[DFT-r2SCAN] ScZn5 (No. 12): width of hyperbolic range = 0.00 eV, mean interband ε2 from 800 to 2500 nm = 35
[DFT-r2SCAN] Au2InGe (No. 166): width of hyperbolic range = 0.00 eV, mean interband ε2 from 800 to 2500 nm = 38
[DFT-r2SCAN] Ca2YNi6Zn9 (P6/mmm): width of hyperbolic range = 0.00 eV, mean interband ε2 from 800 to 2500 nm = 36
[DFT-r2SCAN] NiRu4Al5 (No. 123): width of hyperbolic range = 0.00 eV, mean interband ε2 from 800 to 2500 nm = 21
[DFT-r2SCAN] La4PtAgAu2 (No. 166): width of hyperbolic range = 0.00 eV, mean interband ε2 from 800 to 2500 nm = 26
[DFT-r2SCAN] Au3Ga2Al (No. 59): width of hyperbolic range = 0.00 eV, mean interband ε2 from 800 to 2500 nm = 44
[DFT-r2SCAN] Fe3Co (No. 129): width of hyperbolic range = 0.00 eV, mean interband ε2 from 800 to 2500 nm = 27
[DFT-r2SCAN] YSc2Pd2 (No. 127): width of hyperbolic range = 0.00 eV, mean interband ε2 from 800 to 2500 nm = 40
[DFT-r2SCAN] CaAl (No. 57): width of hyperbolic range = 0.00 eV, mean interband ε2 from 800 to 2500 nm = 38
[DFT-r2SCAN] In2GaSn (P4/mmm): width of hyperbolic range = 0.00 eV, mean interband ε2 from 800 to 2500 nm = 54
[DFT-r2SCAN] BaIr4Ga6 (P-6m2): width of hyperbolic range = 0.00 eV, mean interband ε2 from 800 to 2500 nm = 53
[DFT-r2SCAN] Mg5PdIn2Ga2 (No. 127): width of hyperbolic range = 0.00 eV, mean interband ε2 from 800 to 2500 nm = 86
[DFT-r2SCAN] Mg2IrAu (P4/mmm): width of hyperbolic range = 0.00 eV, mean interband ε2 from 800 to 2500 nm = 35
[DFT-r2SCAN] La2RuIr3Ga4 (No. 115): width of hyperbolic range = 0.00 eV, mean interband ε2 from 800 to 2500 nm = 34
[DFT-r2SCAN] SrPd3Sn2 (P6/mmm): width of hyperbolic range = 0.00 eV, mean interband ε2 from 800 to 2500 nm = 26
[DFT-r2SCAN] Ca3Mg2In (No. 65): width of hyperbolic range = 0.00 eV, mean interband ε2 from 800 to 2500 nm = 14